Simulation summary

Formula	System	Theory	Remark	Result
α-cristobalite SiO2(101) with 4.9 single silanols per nm²	surface O atom (bonded to H and Si, and to Al of the adsorbate; donating an H bond to O; 0.1 Å below the adsorbate-free surface's top heavy atom) beside intact adsorbed AlEt2Cl, coverage 0.61 per nm²	r²SCAN+rVV10	-	bonded O–H distance 0.99 angstrom; bonded O–Si distance 1.68 angstrom; O–Al(ads) bond length 1.94 angstrom; r(H···O) as hydrogen-bond donor 1.96 angstrom
adsorbate-free Cu (100) facet	O atom (bonded to H and C, and to 2 Cu of the surface) of intact adsorbed iPrOH, coverage 0.99 per nm²	r²SCAN+rVV10	-	bonded O–H distance 0.97 angstrom; bonded O–C distance 1.47 angstrom; shortest O(adsorbate)–Cu(surface) bond length 2.23 angstrom; longest adsorbate–surface O–Cu bond 2.24 angstrom; height z (z = 0 at the top heavy atom of the adsorbate-free surface) 1.9 angstrom
bare GaN(10-10)	O atom (bonded to H and C; donating an H bond to N) of intact adsorbed hexafluoroacetylacetone (enol), coverage 1.01 per nm²	r²SCAN+rVV10	at best metastable, as a reacted form is lower	bonded O–H distance 1.05 angstrom; bonded O–C distance 1.37 angstrom; r(H···N) as hydrogen-bond donor 1.52 angstrom; height z (z = 0 at the top heavy atom of the adsorbate-free surface) 1.9 angstrom
hydroxylated wurtzite ZnO(0001) (5.6 bridging OH/nm²)	surface O atom (bonded to H and Zn, and to Al of the adsorbate; 0.7 Å above the adsorbate-free surface's top heavy atom) beside reacted AlEt3 (split into C4H10Al (on O) and C2H5 (on Zn)), coverage 0.92 per nm²	r²SCAN+rVV10	the slab has an unscreened polarization field; other products may be lower	bonded O–H distance 0.96 angstrom; bonded O–Zn distance 2.01 angstrom; O–Al(ads) bond length 1.81 angstrom
adsorbate-free Co (0001) facet	O atom (bonded to H and C) of intact adsorbed tBuCOOH, coverage 1.19 per nm²	r²SCAN+rVV10	-	bonded O–H distance 1.00 angstrom; bonded O–C distance 1.31 angstrom; height z (z = 0 at the top heavy atom of the adsorbate-free surface) 3.1 angstrom
hydroxylated monoclinic (-111) HfO2 with surface densities of 2.3 × 10¹⁴ cm⁻² terminal OH, 2.3 × 10¹⁴ cm⁻² bridging OH and 2.3 × 10¹⁴ cm⁻² H2O	surface O atom (bonded to H and 3 Hf; donating an H bond to S; 1.3 Å below the adsorbate-free surface's top heavy atom) beside reacted H2S (split into SH (on Hf) and H (on O)), coverage 0.76 per nm²	r²SCAN+rVV10	other products may be lower	bonded O–H distance 1.00 angstrom; shortest O–Hf bond 2.12 angstrom; largest bonded O–Hf distance 2.69 angstrom; r(H···S) as hydrogen-bond donor 2.07 angstrom
adsorbate-free W (110) facet	O atom (bonded to H and O) of intact adsorbed H2O2, coverage 0.88 per nm²	r²SCAN+rVV10	at best metastable, as a reacted form is lower	bonded O–H distance 0.98 angstrom; oxygen–oxygen bond length 1.50 angstrom; height z (z = 0 at the top heavy atom of the adsorbate-free surface) 3.1 angstrom
hydroxylated anatase TiO2(001), with 4.7 terminal OH per nm²	surface O atom (bonded to H and Ti, and to Ti of the adsorbate; donating an H bond to O; 0.1 Å above the adsorbate-free surface's top heavy atom) beside reacted Ti(NMe2)4 (turned into C8H25N4Ti (with H from the slab, on O)), coverage 0.78 per nm²	r²SCAN+rVV10	the real surface's full reconstruction is left out; other products may be lower	bonded O–H distance 1.07 angstrom; bonded O–Ti distance 1.87 angstrom; O–Ti(ads) bond length 2.14 angstrom; r(H···O) as hydrogen-bond donor 1.39 angstrom
bare Ta(110)	O atom (bonded to H and C, and to 2 Ta of the surface) of intact adsorbed EtOH, coverage 0.81 per nm²	r²SCAN+rVV10	at best metastable, as a reacted form is lower	bonded O–H distance 0.98 angstrom; bonded O–C distance 1.48 angstrom; shortest O(adsorbate)–Ta(surface) bond length 2.36 angstrom; longest adsorbate–surface O–Ta bond 2.39 angstrom; height z (z = 0 at the top heavy atom of the adsorbate-free surface) 1.9 angstrom
amorphous InGaZnO4 with 6.9 OH per nm²	surface O atom (bonded to H and Ga, and to Ga of the adsorbate; donating an H bond to O; 1.7 Å below the adsorbate-free surface's top heavy atom) beside the adsorbed product of the step O-Ga(NMe2)2* + H2O → O-Ga(NMe2)(OH)* + HNMe2 (earlier: Ga(NMe2)3 monomer binds at O-H and loses NMe2 as HNMe2), coverage 0.86 per nm²	r²SCAN+rVV10	one small patch, and a learned potential made the glass; the surface is metastable, as it has a lower form; the product may have lower forms	bonded O–H distance 0.97 angstrom; bonded O–Ga distance 2.05 angstrom; O–Ga(ads) bond length 1.88 angstrom; r(H···O) as hydrogen-bond donor 1.86 angstrom